RuPd5 (P-62m), +3% uniaxial strain along [11-20], other dimensions held by r2SCAN => minimum optical phonon frequency ω_min at the Γ point (imaginary modes negative) 86.65 cm⁻¹